Computed values

At the optPBE-vdW level, SrNi₅P₂ [Immm, no. 71] shows a DOS within ~0.2 eV of EF of 0.703 states/eV per atom.
According to r²SCAN, Sc6AgTe2 [P-62m] has an E_f of -0.69 eV per atom.
At the PET-OMAD-S (machine-learned potential) level, the (001) face of α-Al (8.0-Å-thick slab) shows a γ_surf of 1.08 J m-2. When Al (Fm-3m) is measured, the mean surface energy is 1.08 J/m² (polycrystal).
At the HISS level, HfNiPdSn [F4̄3m, no. 216] shows a DOS within ~0.4 eV of EF of 0.270 states/eV per atom and a formation energy referenced to the Fm3̄m phases of HfPd₂Sn and HfNi₂Sn of 38.66 meV per atom.
According to r²SCAN, Cu substituting for Ag (Cu_Ag) in YAgAl [P3m1, no. 156] (substitution level 1/18) has a DOS within ~0.4 eV of EF of 0.511 states/eV per atom.
At the HISS level, the (001) face of Fe₂Pd₅ [C2/c, no. 15] (3.5-Å-thick slab) shows a DOS within ~0.2 eV of EF of 0.268 states/eV per atom and a spin polarization around the Fermi energy of 16.53 %.
At the PBEsol+D3(BJ) level, a neutral Al interstitial in AgGaAl5 [P4/mmm] (28-atom cell, from the pure elements) (remark: doubtful: it includes the strain energy of another functional's geometry) shows a formation energy E_f of -0.47 eV.
At the SCAN+rVV10 level, the (101) face of BeAg₂I₄ [I4̄2m, no. 121] (5.6-Å-thick slab) shows an E_vac − E_CBM of 2.99 eV.
According to r2SCAN+D4, In₃Ga₃STe₅ [Cm, no. 8] has an electron band mass of 0.40 m0.
According to GGA-PBEsol, a neutral P vacancy defect (Vac_P) (next to 2 Al and 2 In) in In₂GaAl₃P₆ [C2, no. 5] (36-atom supercell, referenced to the pure elements) has a formation energy E_f of 2.88 eV.
At the GGA-PBEsol level, the (001) face of Na₂AgCl₃ [Immm, no. 71] (11.7-Å-thick slab) shows an ionization energy of 4.86 eV.
According to LDA, ordered Mg₀.₂₅Zn₀.₂₅Cd₀.₅O [Pmmm, no. 47] (remark: doubtful: it includes the strain energy of another functional's geometry) has a formation energy referenced to the Pmmm phases of MgCd₃O₄ and MgZn₃O₄ of 87.70 meV per atom.
At the HSE06 level, a (010)-cut slab of TiPd (film thickness ~11 Å, plane indexed on the ordered lattice) shows a calculated bandgap of 0.00 eV.
According to r²SCAN, Pd substituting for Ru (Pd_Ru) in VMnRuZn [F4̄3m, no. 216] (substitution level 1/8) (remark: doubtful) has a substitution energy of -0.16 eV.
At the rVV10 level, a two-dimensional crystal of ordered AgBr₀.₅Cl₁.₅ [Pm, no. 6] (N = 2 layers) shows a cleavage energy Ecl of 0.33 J m-2.
According to LAK, TaW₂Mo [Pmmm, no. 47] has a DOS within ~0.4 eV of EF of 0.423 states/eV per atom.
According to HSE06, a neutral O vacancy defect (Vac_O) in KGeO₆I [P312, no. 149] (27-atom supercell, referenced to the pure elements) has a formation energy E_f of 1.49 eV.
According to GGA-PBEsol, a (112̄0)-cut slab of CaLa₂P (≈8-Å-thick layer with the outermost Ca substituted by Mg, indices in the ordered crystal's lattice basis) has a work function Φ of 2.81 eV.
At the r²SCAN level, Ni substituting for Pt (Ni_Pt) (next to 1 Mn and 11 Pt) in MnPt₈ [I4/mmm, no. 139] (substitution level 1/24) shows a DOS within ~0.4 eV of EF of 1.002 states/eV per atom, a spin polarization around the Fermi energy of 9.24 % and a largest local spin magnetic moment μ_spin of 4.106 μ_B.
At the HSE06 level, neutral Te on the Bi site (Te_Bi) (site 2 of 2) in Ba₈Bi₅Te [I4̄, no. 82] (28-atom supercell, referenced to the pure elements) (remark: doubtful: it includes the strain energy of another functional's geometry) shows a formation energy E_f of -2.34 eV.
According to r²SCAN, a neutral V vacancy (site 1 of 4) in V15Al [Pm-3m] (32-atom cell, Al-rich) (remark: doubtful) has a formation energy E_f of 2.43 eV.
According to r²SCAN, Nb₄VRu [Cmmm, no. 65] has a reflectance R at λ = 589 nm of 67.37 %, a refractive index at 589 nm of 3.058, an extinction coefficient at 589 nm of 4.585, a refractive index at 193 nm of 0.985 and an extinction coefficient at 193 nm of 2.869.
At the HSE06 level, TaVMoRu [P4mm, no. 99] (remark: doubtful: the average over energy may be far from the value at the Fermi level itself, and can even change the other way) shows a DOS within ~0.4 eV of EF of 0.300 states/eV per atom.
According to HISS, Ca5Ir3O12 [P-62m] has a DOS within ~0.4 eV of EF of 0.207 states/eV per atom.